When TiWO5 (space group Cm) is calculated with r2SCAN meta-GGA, the computed band gap is 1.56 eV.
When the (010) surface plane of FeCo2B (space group Pnma) (16.3-Å-thick slab) is calculated with HISS, the computed band gap is 0.00 eV.
When the (0001) surface plane of Mg3Hf3Zr (space group P6_3/m) (4.9-Å-thick slab) is calculated with HSE06 hybrid DFT, the computed band gap is 0.00 eV.
When the (010) surface of ZrMo3C2N2 (space group C2/m) (4.4 Å film) is calculated with HSE06 hybrid DFT, the computed band gap is 0.00 eV.
We ran HSE06 hybrid DFT on the (010) surface of Sr3RuC4 (space group C2/m) (3.7 Å film) and found that its computed band gap is 0.67 eV.
When the (001) surface plane of cesium tribromide (CsBr3) (space group Pnma) (14.3-Å-thick slab) is calculated with HISS, the computed band gap is 4.07 eV.
When the (101) surface plane of Rb2Hg2SnI4 (space group I4/mmm) (6.3-Å-thick slab) is calculated with GW (G0W0 from r²SCAN), the computed band gap is 2.72 eV.
When AsPN2F4 (space group Cm) is calculated with DD-RSH-CAM, the computed band gap is 9.02 eV.
When the (110) surface of BaLa3 (space group P4/mmm) (13.1 Å film) is calculated with HISS, the computed band gap is 0.00 eV.
We ran TM on the (100) surface plane of RuRh2Pt (space group I-4m2) (5.7-Å-thick slab) and found that its computed band gap is 0.00 eV.
We ran HSE12 on the (001) surface plane of W2Mo8Cr (space group C2/m) (13.4-Å-thick slab) and found that its computed band gap is 0.00 eV.
When Nb2FePtSn2 (space group I-42d) is calculated with GW (G0W0 from HSE06), the computed band gap is 0.50 eV.
We ran HSE06 hybrid DFT on CaCuSb (space group P6_3/mmc) (remark: doubtful) and found that its computed band gap is 0.34 eV.
We ran BLYP+D3(BJ) on the (010) surface plane of InGaP2 (space group Pmc2_1) (13.9-Å-thick slab) and found that its computed band gap is 1.13 eV. Measurements on bulk Ga0.5In0.5P (alloy, F-43m) find a band gap of 1.98 eV.
When a thin (110)-oriented layer of Fe4CoAl (roughly 8 angstroms thick) is calculated with HSE06 hybrid DFT, the computed band gap is 0.00 eV.
We ran HSE12s on the (110) surface of CoPd3 (space group P4/mmm) (5.7 Å film) and found that its computed band gap is 0.00 eV.
We ran HSE06 hybrid DFT on the (11-20) surface of SrAl (space group R-3m) (11.2 Å film) and found that its computed band gap is 0.00 eV.
We ran HSE06 hybrid DFT on the (110) surface plane of MgScCu2 (space group Fm-3m) (6.7-Å-thick slab) and found that its computed band gap is 0.00 eV.
When the (100) surface plane of TiNbGe (space group P4/nmm) (10.8-Å-thick slab) is calculated with HSE06 hybrid DFT, the computed band gap is 0.00 eV.
When the (100) surface plane of NbRh8 (space group I4/mmm) (8.1-Å-thick slab) is calculated with r2SCAN meta-GGA, the computed band gap is 0.00 eV.
We ran B3LYP on Sr2TeSe5 (space group Cmm2) and found that its computed band gap is 2.31 eV.
When a thin (010)-oriented layer of CaO3 (thickness ≈ 9 Å, S substituted for the outermost O) is calculated with HSE12s, the computed band gap is 4.08 eV.
When a thin (110)-oriented layer of Sc4Ru3Si (roughly 9 angstroms thick, using the ordered phase's crystallographic axes, outermost ruthenium atoms replaced by iridium) is calculated with HSE03, the computed band gap is 0.00 eV.
When the (10-10) surface plane of CaPtSn (space group P-62m) (12.7-Å-thick slab) is calculated with HSE06 hybrid DFT, the computed band gap is 0.00 eV.